DFT results

r2SCAN+rVV10//rev-vdW-DF2 predicts that CH3CCH(ads) → CH3CC(ads) + H(ads) on the Rh(111) surface (remark: the same calculation in rev-vdW-DF2 missed its lab check; the slab's lower magnetic state isn't used) has an ETS − EIS, with the adsorbed reactant as initial state of 0.95 eV and a transition-state level on the energy profile, with the gas-phase reactant as zero of -2.18 eV.

RPBE//rev-vdW-DF2 predicts that the decomposition step of surface-bound cyclic CH2CH2CH2CH2CH to cyclic CH2CH2CH2CHCH plus adsorbed H on Mo(110) has an ETS − EIS, with the adsorbed reactant as initial state of 0.30 eV.

r2SCAN+rVV10//rev-vdW-DF2 gives detachment of the C(CHCH3)CHCHCHCHCH ring from Ru(cyclo[C(CHCH3)CHCHCHCHCH])(CH2CHCHCH2)* on Ru(0001), with the ring and Ru(CH2CHCHCH2) both remaining adsorbed (remark: the same calculation in rev-vdW-DF2 missed its lab check; the saddle has no imaginary mode on a rigid slab; the barrier may be too low, as DFT didn't follow the whole path) an ETS − EIS, with the adsorbed reactant as initial state of 0.44 eV.

rev-vdW-DF2 predicts that Ir(CH2CHCH2)(CO)(ads) → Ir(CO)(ads) + CH2CHCH2(ads) on Ir(211) (remark: this method missed its lab check) has an ETS − EIS, with the adsorbed reactant as initial state of 0.12 eV.

RPBE//rev-vdW-DF2 predicts that the reaction acac* → CH3C(O)CHC(CH2)O* + H* on Si-terminated MnP-type RhSi(011) (axes b < a < c) (acac: acetylacetonate) has an ETS − EIS, with the adsorbed reactant as initial state of 0.51 eV.

RPBE//rev-vdW-DF2 gives the elementary step SiFN(CH3)2* → SiN(CH3)2* + F* on Si-terminated MoSi2(10-11) (hexagonal phase) an ETS − EIS, with the adsorbed reactant as initial state of 0.65 eV.

r2SCAN+rVV10//rev-vdW-DF2 predicts that the reaction CH3N* → CH2N* + H* on Al/Rh-terminated RhAl(110) (remark: the same calculation in rev-vdW-DF2 missed its lab check) has an ETS − EIS, with the adsorbed reactant as initial state of 0.79 eV.

rev-vdW-DF2 predicts that the bond scission of adsorbed CH2CHN(CH2)CH2 that gives CH2CHNCH2* and CH2* on the Si-terminated (111) surface of NiSi2 (remark: this method missed its lab check) has an ETS − EIS, with the adsorbed reactant as initial state of 1.44 eV.

optB88-vdW//rev-vdW-DF2 gives the dissociation of adsorbed SiHOCH(CH3)2 into adsorbed SiOCH(CH3)2 and adsorbed H on the Si-terminated (021) surface of C49-TiSi2 (indexed with a < c < b) (remark: the same calculation in rev-vdW-DF2 missed its lab check; the surface itself rearranges) an ETS − EIS, with the adsorbed reactant as initial state of 0.33 eV.

optB88-vdW//rev-vdW-DF2 predicts that the reaction tmeda* → CH3N(CH3)CH2CHN(CH3)CH3* + H* on Ni(111) (tmeda: tetramethylethylenediamine) (remark: the same calculation in rev-vdW-DF2 missed its lab check) has an ETS − EIS, with the adsorbed reactant as initial state of 0.66 eV and a transition-state level on the energy profile, with the gas-phase reactant as zero of -1.08 eV.

RPBE//rev-vdW-DF2 predicts that the reaction Ti(N(CH3)2)2N* → Ti(N(CH3)2)N* + N(CH3)2* on N/Ti-terminated TiN(100) has an ETS − EIS, with the adsorbed reactant as initial state of 1.93 eV.

optB88-vdW//rev-vdW-DF2 predicts that Br atom transfer from adsorbed AlBrI to the Al-terminated Al3Ta(110) surface, leaving AlI* (remark: the same calculation in rev-vdW-DF2 missed its lab check) has an ETS − EIS, with the adsorbed reactant as initial state of 0.41 eV.

r2SCAN+rVV10//rev-vdW-DF2 gives the bond-breaking step that turns adsorbed CH3C(CH)NCCHN into adsorbed CH3C(C)NCCHN plus hydrogen adatom on Al/Co-terminated CoAl(110) (remark: the same calculation in rev-vdW-DF2 missed its lab check; the energy of spin polarization is rev-vdW-DF2's; the slab's lower magnetic state isn't used) an ETS − EIS, with the adsorbed reactant as initial state of 0.45 eV.

RPBE//rev-vdW-DF2 predicts that N atom transfer from adsorbed CH3N to the Al-terminated Al3Ti(110) surface, leaving CH3* has an ETS − EIS, with the adsorbed reactant as initial state of 1.82 eV.

optB88-vdW//rev-vdW-DF2 predicts that the reaction Ir(PF3)* → Ir* + PF3* on Si-terminated IrSi(011) (axes b < a < c) (remark: the same calculation in rev-vdW-DF2 missed its lab check) has an ETS − EIS, with the adsorbed reactant as initial state of 1.79 eV.

rev-vdW-DF2 predicts that the transfer of one hydrogen atom from adsorbed Mo(NH2)Br2 to the Mo/N-terminated β-Mo2N(001) surface to leave adsorbed Mo(NH)Br2 (remark: this method missed its lab check) has an ETS − EIS, with the adsorbed reactant as initial state of 1.41 eV.

rev-vdW-DF2 predicts that the reaction Pt(cod)* → Pt* + cod* on Si-terminated PtSi(011) (axes b < a < c) (cod: 1,5-cyclooctadiene) (remark: this method missed its lab check; the saddle has no imaginary mode on a rigid slab) has an ETS − EIS, with the adsorbed reactant as initial state of 1.73 eV.

r2SCAN+rVV10//rev-vdW-DF2 gives the bond scission of adsorbed SiI2OCH3 that gives CH3O* and SiI2* on the Si-terminated (10-12) surface of NbSi2 (remark: the same calculation in rev-vdW-DF2 missed its lab check) an ETS − EIS, with the adsorbed reactant as initial state of 0.29 eV.

optB88-vdW//rev-vdW-DF2 gives splitting of chemisorbed HCN into adsorbed CH and a nitrogen adatom on Al-terminated θ-CuAl2(001) (remark: the same calculation in rev-vdW-DF2 missed its lab check; the surface itself rearranges) an ETS − EIS, with the adsorbed reactant as initial state of 0.95 eV.

rev-vdW-DF2 predicts that the dissociation of adsorbed CHCHCHC into adsorbed CHCHC and adsorbed CH on the Ru/Si-terminated (110) surface of CsCl-type RuSi (remark: this method missed its lab check) has an ETS − EIS, with the adsorbed reactant as initial state of 1.54 eV.

RPBE//rev-vdW-DF2 gives the reaction CHCHC* → CCHC* + H* on Co(0001) an ETS − EIS, with the adsorbed reactant as initial state of 0.73 eV.

RPBE//rev-vdW-DF2 predicts that cleavage of a bond to Cl in SiClN(C(CH3)(NCH3))(CH3)* forming SiN(C(CH3)(NCH3))(CH3)* and Cl* on CoSi(100) terminated by a mixed Co/Si layer (remark: the top lies below the separated reactants or products) has an ETS − EIS, with the adsorbed reactant as initial state of 0.11 eV.

optB88-vdW//rev-vdW-DF2 predicts that the dissociation of CH3CCH* into CH3CC* and H* on N-terminated ε-TaN(10-11) (remark: the same calculation in rev-vdW-DF2 missed its lab check) has an ETS − EIS, with the adsorbed reactant as initial state of 1.29 eV and a transition-state level on the energy profile, with the gas-phase reactant as zero of -2.20 eV.

optB88-vdW//rev-vdW-DF2 predicts that I atom transfer from adsorbed SiF3I to the Si-terminated CoSi2(111) surface, leaving SiF3* (remark: the same calculation in rev-vdW-DF2 missed its lab check) has an ETS − EIS, with the adsorbed reactant as initial state of 0.55 eV and a transition-state level on the energy profile, with the gas-phase reactant as zero of 0.13 eV.